CaNiO3 [P63mc, #186], mobile holes (h⁺); r²SCAN+U + SOC; Seebeck coefficient α for a doping density of 1e+18/cm³ at 900 K: 708 μV/K; Seebeck coefficient α for a doping density of 1e+19/cm³ at 900 K: 511 μV/K; Seebeck coefficient α for a doping density of 1e+20/cm³ at 900 K: 315 μV/K; Seebeck coefficient α for a doping density of 1e+21/cm³ at 900 K: 140 μV/K
Sr4CaTe5 [I4/mmm, #139], conduction electrons; r²SCAN + SOC; largest ratio of power factor to scattering time at 300 K: 9.8 ×10¹⁰ W/(m K² s); largest ratio of power factor to scattering time at 600 K: 26 ×10¹⁰ W/(m K² s); largest ratio of power factor to scattering time at 900 K: 46 ×10¹⁰ W/(m K² s)
MoO(PO4) [P4/n, #85], temperature: 600 K; r²SCAN+U+rVV10; phonon frequency below which 50% of the heat is carried for a grain size of 100 nm: 92 cm⁻¹; phonon frequency below which 90% of the heat is carried for a grain size of 100 nm: 388 cm⁻¹
BaCaVO(PO4)2 [P21/c, #14]; r²SCAN+U and HSE06; electronic part of the relative permittivity (ε_el): 2.98; ionic dielectric constant ε_ion: 7.18; index of refraction (n): 1.73; optical birefringence: 0.024; below-bandgap Fresnel reflectance: 0.071; electronic polarisability: 17.3 Å³ per formula unit